Calculated properties

- cyclo[C(CH2CH3)CH2CH2CH2CH2CH2]* → cyclo[C(CH2CH3)CH2CH2CH2CH2CH]* + H* on Ru(10-11): r²SCAN+rVV10//rev-vdW-DF2 (remark: not checked against measurements) ΔEr (each adsorbed species calculated separately) -0.81 eV